DFT results

compound & space group & system & functional & valence band maximum below the vacuum level [eV] \\
\hline
(110)-oriented B$_2$AsP surface & I$\bar{4}$2d, no. 122 & terminated by B$_2$AsP over B$_2$AsP, from the bulk band edges & r2SCAN meta-GGA & 5.45 \\
PdCs2I2Br4(112) & I4/mmm, tetragonal & top layer Br, then I, from the bulk band edges & HSE06 hybrid DFT & 6.26 \\
AgF & P63/mmc & (10-10) surface, ending in Ag over 2 F, from the bulk band edges & HSE06 hybrid DFT & 7.03 \\
Gd2Ge2O7 & C2/m & (010) surface, ending in Gd over 2 O, from the bulk band edges & r2SCAN meta-GGA & 5.66 \\
Cr2SeS3 & P3m1 & (0001) surface, ending in S over Cr and Se, from the bulk band edges & r2SCAN+rVV10 & 6.44 \\
(001)-oriented CaV$_2$O$_4$ surface & P2$_1$/c, no. 14 & terminated by Ca over O, from the bulk band edges & r2SCAN+U & 2.85 \\
(10$\bar{1}$0)-oriented Sr$_3$Te$_2$S surface & P$\bar{3}$m1, no. 164 & terminated by Sr (out of SrTe) over Te (out of SrTe) and SrS, from the bulk band edges & r2SCAN+rVV10 & 2.94 \\
(011)-oriented LaYO$_3$ surface & Ibca, no. 73 & terminated by O over Y, from the bulk band edges & r2SCAN meta-GGA & 4.76 \\